Computed values

## Co5AgSn2 (Amm2), at 5 GPa
GGA-PBEsol results
density of states within about 0.2 eV of the Fermi energy: 1.358 states/eV per atom
spin polarization near the Fermi level: -62.10 %
largest on-site spin moment: 1.285 μB

## TiSSe, isolated sheet, uniaxial strain εyy = -1.5%, y in-plane and ⊥ shortest lattice vector
RPBE results
density of states within about 0.2 eV of the Fermi energy: 0.216 states/eV per atom
strain energy Es: 2.169 meV per atom
2D uniaxial stress σ (positive in tension): -0.947 N/m

## VSn2S6 (P-3m1), +1.5% uniaxial strain along [0001]
LDA results
density of states within about 0.2 eV of the Fermi energy: 0.303 states/eV per atom
spin polarization near the Fermi level: 87.37 %
largest on-site spin moment: 1.061 μB

## MgCdCu2O4 (No. 6)
GGA-PBE results
remark: doubtful: the cell may not be fully relaxed
density of states within about 0.2 eV of the Fermi energy: 0.582 states/eV per atom
spin polarization near the Fermi level: -29.46 %
largest on-site spin moment: 0.550 μB

## GeSi3C (No. 160)
rSCAN results
density of states within about 0.2 eV of the Fermi energy: 0.073 states/eV per atom

## CsCl-type MgPd (No. 221)
r²SCAN results
density of states within about 0.2 eV of the Fermi energy: 0.412 states/eV per atom

## NaGaBiI (No. 186), keeping the InGaBiI lattice
GGA-PBE results
density of states within about 0.2 eV of the Fermi energy: 0.891 states/eV per atom

## HfNb2CN2 (No. 156), [1-100]–[0001] shear strain: +6.75%
GGA-PBEsol results
density of states within about 0.2 eV of the Fermi energy: 0.388 states/eV per atom
strain energy Es: 36.22 meV per atom
shear stress τ: 15.68 GPa

## PdCuNiSn (No. 31)
GGA-PBEsol results
density of states within about 0.2 eV of the Fermi energy: 0.518 states/eV per atom

## TiAs (P63/mmc), -1% biaxial strain in the (0001) plane
GGA-PBE results
density of states within about 0.2 eV of the Fermi energy: 0.453 states/eV per atom
strain energy Es: 2.037 meV per atom
mean in-plane stress (negative in compression): -1.777 GPa

## MgLa6Ga (No. 123)
GGA-PBE results
density of states within about 0.2 eV of the Fermi energy: 1.238 states/eV per atom

## InGa3Sb3As (No. 156)
revPBE results
density of states within about 0.2 eV of the Fermi energy: 0.059 states/eV per atom